* GeMoN2F4 (Amm2): PBE+D3(BJ) ΔE<sub>f</sub> -1.44 eV per atom
* intermetallic Fe<sub>5</sub>Co<sub>6</sub>Pt (Pmmm, #47): PET-OMat-S (machine-learned potential) ΔE<sub>f</sub> -0.06 eV per atom